Formula; System; Method; Remark; C 1s CLS (reference: C bound to 3 H and 1 N in gas-phase TEMAHf) [eV]; Initial-state C 1s CLS (ref. C bound to 3 H and N in TEMAH gas) [eV]; C 1s BE shift due to core-hole screening, relative to C coordinated by 3 H and N in gas-phase TEMAH [eV]
hydroxylated monoclinic HfO2(-111), with 2.3 terminal OH and 2.3 bridging OH per nm²; "C atom (in C6H17HfN2O; bonded to 3 H and N; one of 2 alike) of the adsorbed product of the step O-Hf(NEtMe)3* + H2O → O-Hf(NEtMe)2(OH)* + HNEtMe (earlier: Hf(NEtMe)4 binds at O-H and loses NEtMe as HNEtMe), coverage 0.76 per nm²"; r2SCAN ΔSCF on r2SCAN+rVV10 geometries; "not checked against measurements; the product may have lower forms"; 0.02; 0.61; -0.59